crystal, symmetry, functional, high-frequency dielectric constant ε_∞ (r2SCAN), measured
orthorhombic HfBe₂Ba₂O₆, C222, DFT (r2SCAN), 3.64, -
tetragonal Li₃KTe₂, P4/nmm, DFT (r2SCAN), 4.31, -
orthorhombic PdNa₂S₂, Cmc2₁, DFT (r2SCAN), 6.01, -
SrSnN2, I-42d, DFT (r2SCAN), 5.76, -
tetragonal TlKS₂, I4/mcm, DFT (r2SCAN), 5.42, -
chalcopyrite CdSiAs₂, -, DFT (r2SCAN), 11.32, electronic permittivity 11.6 (in the basal plane)
orthorhombic AuLi₃Na₂S₃, Aem2, DFT (r2SCAN), 4.49, -
hexagonal BaNaAs, P6₃mc, DFT (r2SCAN), 8.07, -